LDA gives a neutral H interstitial in CdHg5STe5 (Cm) (36-atom cell, from the pure elements) (remark: doubtful: it includes the strain energy of another functional's geometry) a formation energy of 0.1 eV. SOGGA predicts that the (001) surface of Mg5In2Sn2 (C2/m) (12.4 Å film) has a density of states N(E) averaged over approximately EF ± 0.2 eV of 0.408 states/eV per atom. PBE0 gives olivine magnesium orthogermanate a calculated VBM–CBM gap of 6.2 eV. Experiment gives Mg2GeO4 (spinel, Fd-3m) an optical gap of 5.1 eV (film, spectroscopic ellipsometry). PBEsol predicts that a W substitutional on Ge (W_Ge) in Zr3GeO8 (I-42m) (substitution level 1/4) has a substitutional energy of 1.5 eV. vdW-DF-cx gives a neutral missing P atom (v_P) in Al5NP4 (I-4) (relative to the pure elements, supercell of 30 atoms) (remark: doubtful: it includes the strain energy of another functional's geometry) a formation energy of 3.6 eV. HSE06 predicts that Au substituting for In (site 1 of 2) in bixbyite In2O3 (Ia-3) (1 in 16) (remark: doubtful: it includes the strain energy of another functional's geometry) has a substitutional energy of 5.7 eV. LDA gives Ca2Zn2SiGe (P-6m2) (remark: doubtful: it includes the strain energy of another functional's geometry) a formation energy of -0.5 eV atom⁻¹. PBEsol predicts that a neutral missing Y atom (v_Y) (site 5 of 5) in LaY14Zr (P4/mmm) (relative to the pure elements, supercell of 32 atoms) has a formation energy of 1.8 eV.